DFT results

formula & symmetry & case & method & remark & electron effective mass [m_0] \\
\hline
Ca2AlAsO6 & Fm-3m & - & AM05 & - & 0.34 \\
RbMgAuTe2 & Cmme & - & GGA-PBEsol & doubtful & 0.35 \\
Na2PbOTe & P4/mmm & - & vdW-DF2 & - & 0.14 \\
AuBC4N4 & P-43m & - & MS2 & doubtful & 2.40 \\
rhombohedral Ti$_{2}$HgZnO$_{6}$ & R3 & - & BLYP & doubtful & 1.65 \\
Ge5SSe3Te & R3m & - & r²SCAN & - & 0.25 \\
SrCa2O3 & P-3m1 & - & r²SCAN & - & 0.55 \\
InGa6As7 & I-4m2 & - & GGA-PBEsol & doubtful: the gap is so narrow that the bands may be inverted & 0.02 \\
triclinic TiHf$_{2}$Se$_{3}$S$_{3}$ & P1 & - & r2SCAN+D3(BJ) & doubtful & 0.62 \\
Ca3Al3Si2NbO14 & P321 & - & r2SCAN+D3(BJ) & doubtful & 2.96 \\
monoclinic PbCa$_{2}$I$_{6}$ & C2/m & - & DFT-LDA & - & 0.55 \\
monoclinic PbNa$_{2}$GeTeSe$_{3}$ & Cm & - & GGA-PBEsol & - & 0.38 \\
trigonal CdMgSSe & P3m1 & at 3 gigapascals & GGA-PBEsol & - & 0.17 \\
monoclinic AcLi$_{2}$BSe$_{3}$S & Cm & - & GGA-PBEsol & - & 0.42 \\
rhombohedral ScRbC$_{2}$O$_{6}$ & R$\bar{3}$ & - & r²SCAN & - & 1.17 \\
Rb4HCl3 & Cmmm & - & GGA-PBEsol & - & 0.92 \\
rhombohedral SnPbY$_{2}$O$_{6}$ & R$\bar{3}$ & - & r²SCAN & - & 1.13 \\
tetragonal MgBa$_{2}$Se$_{2}$Cl$_{2}$ & I4/mmm & - & r2SCAN+rVV10+SOC & - & 0.50 \\
monoclinic ZnBeCd$_{2}$S$_{2}$Se$_{2}$ & Pm & - & DFT-LDA & - & 0.14 \\
monoclinic ZnAgSO$_{4}$F & C2/c & - & r2SCAN+D3(BJ)-ATM & - & 0.45 \\
cubic InTlFr$_{2}$Cl$_{6}$ & Fm$\bar{3}$m & - & PBEsol+D3(BJ)-ATM+SOC & - & 0.34 \\
cubic RbCsSe & F$\bar{4}$3m & - & DFT-LDA & - & 0.30 \\
monoclinic Ca$_{6}$Te$_{2}$S$_{3}$Se & C2 & - & r²SCAN & doubtful & 0.41 \\
orthorhombic Rb$_{2}$P$_{5}$N & Fmmm & - & r²SCAN & doubtful & 1.00 \\